Calculated properties

ScAl2InO6 (space group No. 146) by hybrid DFT (HSE06) (remark: doubtful: it includes the strain energy of another functional's geometry) => mixing enthalpy with respect to R3 ScIn3O6 and R3 ScAl3O6 14.96 meV per atom